Formula, Symmetry, Theory, ΔH_f [eV/atom]
Sb4SeS2, R-3m, r2SCAN+D4, -0.15
Na3Au2Sn, "Fmm2, orthorhombic", r2SCAN meta-GGA, -0.34
wurtzite-kesterite Ag2ZnSiS4, -, r2SCAN+rVV10, -0.60
Cu3SnP7, "P21/m, monoclinic", HSEsol, -0.18